Calculated properties

## Al2GaN3 (Cm, #8), ordered Cm structure with 50% unlike-atom pairs
DFT (PBEsol) results
relative energy vs. the Cm ordering with 44% heteroatomic pairs: -1.630 meV/atom